Calculated properties

With r²SCAN+rVV10+SOC, we obtain for HfPd2 (No. 139) a heat of formation of -0.8 eV atom⁻¹. Calculations on Ga4Al2As5Sb (P3m1) with DFT (r2SCAN) yield a heat of formation of -0.4 eV atom⁻¹.